Computed values

Task: estimate the SevenNet-0+D3(BJ) (machine-learned potential) result for the point defect S_Se^0 (site 1 of 2) in InGa3Se2S2 [P3m1] (32-atom supercell, referenced to the pure elements).
Answer: energy of formation -0.27 eV

Q: What does PET-OMAD-S+D3(BJ) (machine-learned potential) give for the point defect Te_Se^0 (site 1 of 2) in Zn4Se2STe [Pm] (32-atom supercell, referenced to the pure elements)?
A: The energy of formation is 0.64 eV.

Q: What does DFT (r2SCAN) give for the point defect Sn_Cu^0 in NiAs-type SnCu (Cu-rich case, periodic cell with 32 atoms) (remark: doubtful: it includes the strain energy of another functional's geometry)?
A: The energy of formation is 1.56 eV.

Task: estimate the r2SCAN+D3(BJ) result for a neutral Sn vacancy (site 1 of 3) in Ag12Sn3Sb [Pmm2] (32-atom cell, from the pure elements) (remark: doubtful: it includes the strain energy of another functional's geometry).
Answer: energy of formation 1.46 eV

Q: What does PBE+D3(BJ) give for the point defect Se_Te^0 in a sheet of InGaSeTe (36-atom supercell, referenced to the pure elements) (remark: doubtful: it includes the strain energy of another functional's geometry)?
A: The energy of formation is -0.72 eV.

Task: estimate the PET-OMat-S (machine-learned potential) result for a neutral Mg vacancy (site 3 of 3) in Mg3As2 [P42/nmc] (40-atom cell, Mg-rich).
Answer: energy of formation 2.84 eV

Task: estimate the RPBE result for the point defect V_Al^0 in MgAl2 [I4/mmm] (Mg-rich case, periodic cell with 27 atoms).
Answer: energy of formation 0.68 eV

Q: What does DFT (PBE) give for a neutral Ga-on-Al antisite (site 2 of 2) in Ga2AlAs3 [Pm] (24-atom cell, from the pure elements)?
A: The energy of formation is 0.28 eV.

Task: estimate the DFT (PBE) result for the point defect Sn_i^0 in vacancy-ordered double perovskite Cs2SnCl6 (36-atom supercell, referenced to the pure elements) (remark: doubtful).
Answer: energy of formation 0.74 eV

Task: estimate the r2SCAN+D3(BJ) result for a neutral Te vacancy in HfSiTe [P4/nmm] (24-atom cell, from the pure elements).
Answer: energy of formation 3.44 eV

Task: estimate the DFT (PBEsol) result for the point defect V_K^0 (10-fold site) in K4ZnAs2 [R-3m] (28-atom supercell, referenced to the pure elements).
Answer: energy of formation 1.78 eV

Q: What does DFT (PBEsol) give for a neutral N vacancy (site 1 of 2) in Hf4CN3 [I4/mmm] (32-atom cell, from the pure elements)?
A: The energy of formation is 3.97 eV.

Task: estimate the PET-OMat-S (machine-learned potential) result for a neutral In-on-Ga antisite in InGaAs2 [P3m1] (36-atom cell, from the pure elements).
Answer: energy of formation 0.10 eV

Q: What does PET-OMat-S (machine-learned potential) give for the point defect V_Mo^0 in TaMoN2 [P-3m1] (36-atom supercell, referenced to the pure elements)?
A: The energy of formation is 1.26 eV.

Q: What does DFT (PBEsol) give for the point defect V_O^0 (site 2 of 4) in Mg2CdZnO4 [Pmm2] (32-atom supercell, referenced to the pure elements)?
A: The energy of formation is 5.03 eV.

Q: What does r2SCAN+D3(BJ) give for the point defect V_In^0 in chalcopyrite AgInSe2 (32-atom supercell, referenced to the pure elements) (remark: doubtful: it includes the strain energy of another functional's geometry)?
A: The energy of formation is 4.17 eV.

Task: estimate the SevenNet-l3i5 (machine-learned potential) result for the point defect O_i^0 in Sc2Ge2Te5 [P-3m1] (36-atom supercell, referenced to the pure elements) (remark: doubtful: it includes the strain energy of another functional's geometry).
Answer: energy of formation -1.43 eV

Q: What does DFT (PBEsol) give for a neutral Nb vacancy in TiNb2Al9 [C2/m] (36-atom cell, from the pure elements)?
A: The energy of formation is 2.67 eV.

Q: What does MACE-MPA-0 (machine-learned potential) give for the point defect V_Al^0 in ordered Sc0.5Al0.5N [P-4m2] (32-atom supercell, referenced to the pure elements)?
A: The energy of formation is 6.68 eV.

Q: What does DFT (PBE) give for a neutral C vacancy (site 1 of 3) in Ge2SiC3 [Cm] (36-atom cell, from the pure elements)?
A: The energy of formation is 1.76 eV.

Task: estimate the PET-OMAD-S (machine-learned potential) result for the point defect H_i^0 in RuPdSi4 [R-3m] (24-atom supercell, referenced to the pure elements) (remark: doubtful: it relaxed to a cell whose proportions differ from the given one's by over 8%).
Answer: energy of formation 0.49 eV

Task: estimate the RPBE result for a neutral Al vacancy in MgAl2S2Se2 [I41md] (28-atom cell, from the pure elements) (remark: doubtful: it includes the strain energy of another functional's geometry).
Answer: energy of formation 4.98 eV

Task: estimate the DFT-LDA result for the point defect V_Si^0 (site 1 of 10) in Ge2Si5 [P1] (Si-rich case, periodic cell with 28 atoms) (remark: doubtful: it includes the strain energy of another functional's geometry).
Answer: energy of formation 3.15 eV

Task: estimate the r2SCAN+rVV10 result for the point defect V_Mo^0 in α-MoTe2 (biaxially strained by +1% in the (0001) plane, supercell of 24 atoms, molybdenum-rich) (remark: doubtful: it includes the strain energy of another functional's geometry).
Answer: energy of formation 3.32 eV